According to HSE06, ScNbZr2Ti4As4 (Amm2, #38) (remark: doubtful: it includes the strain energy of another functional's geometry) has a formation enthalpy of -1.06 eV/atom.

According to r2SCAN, Zn2Hg2SeTe3 (Cm, #8) has a formation enthalpy of -0.39 eV/atom.

According to LDA, NpNi2Ge2 (I4/mmm, #139) (remark: doubtful: it includes the strain energy of another functional's geometry) has a formation enthalpy of -0.25 eV/atom.

At the LDA level, RbSeO2F (P2_1/m, #11) (remark: doubtful: it includes the strain energy of another functional's geometry) shows a formation enthalpy of -1.57 eV/atom.

According to PBEsol, C4O6 (P21/c) (remark: doubtful: it includes the strain energy of another functional's geometry) has a formation enthalpy of -0.74 eV/atom.

At the MACE-MPA-0 (machine-learned potential) level, TaNbInC (P-3m1, #164) shows a formation enthalpy of -0.44 eV/atom.

At the PET-OMat-S (machine-learned potential) level, Mg4CdSe2Te3 (R3m) shows a formation enthalpy of -0.90 eV/atom.

At the PBEsol level, Cu2SnSiP4 (Aem2, #39) shows a formation enthalpy of -0.06 eV/atom.

At the HSE06 level, MgHF (I4_1md, #109) shows a formation enthalpy of -1.95 eV/atom.

According to SevenNet-l3i5 (machine-learned potential), CaCu3Si2 (P6/mmm, #191) has a formation enthalpy of -0.27 eV/atom.

According to LAK, NbWSe4 (Cm, #8) (remark: doubtful: it includes the strain energy of another functional's geometry) has a formation enthalpy of -0.67 eV/atom.

At the PET-OMat-S (machine-learned potential) level, Ni2Se3 (R-3m, #166) (remark: doubtful: it includes the strain energy of another functional's geometry) shows a formation enthalpy of -0.24 eV/atom.

At the r2SCAN level, BaSrCa2Zn2N4 (Amm2, #38) shows a formation enthalpy of -0.68 eV/atom.

According to vdW-DF2, Ag2AlGaO4 (C2/m, #12) (remark: doubtful: it includes the strain energy of another functional's geometry) has a formation enthalpy of -1.79 eV/atom.

According to PBEsol, HfTaSi4C6 (Cm, #8) has a formation enthalpy of 0.00 eV/atom.

According to HSE06+D3(BJ), ZnSn3O4 (I4mm, #107) (remark: doubtful: it includes the strain energy of another functional's geometry) has a formation enthalpy of -1.22 eV/atom.

At the r2SCAN+D3(BJ)-ATM level, C10H6Cl2AgI4N2 (P-1, #2) (remark: doubtful: it includes the strain energy of another functional's geometry) shows a formation enthalpy of -0.03 eV/atom.

At the PBEsol level, CdN4H8Cl2 (C2/m, #12) shows a formation enthalpy of -0.45 eV/atom.

At the LDA level, CuSbTe (Pmn2_1, #31) (remark: doubtful: it includes the strain energy of another functional's geometry) shows a formation enthalpy of 0.02 eV/atom.

At the OFR2 level, AgCu5 (R32, #155) shows a formation enthalpy of 0.08 eV/atom.

According to SCAN, TiBiO3 (Pm-3m) (remark: doubtful: it includes the strain energy of another functional's geometry) has a formation enthalpy of -2.15 eV/atom.

At the SevenNet-0 (machine-learned potential) level, Ru9Co (P-6m2, #187) shows a formation enthalpy of 0.06 eV/atom.

According to PBEsol, AlPd6Te (P4/mmm, #123) has a formation enthalpy of -0.43 eV/atom.

At the MACE-MPA-0 (machine-learned potential) level, Zr2FeNi9 (P4/mmm, #123) shows a formation enthalpy of -0.29 eV/atom.